At the HSE06 level, Sb substituting for Al in Pt3Al (P4/mbm) (1 in 8) shows a density of electronic states g(E) within roughly 0.4 eV on either side of the Fermi level of 0.386 states/eV per atom.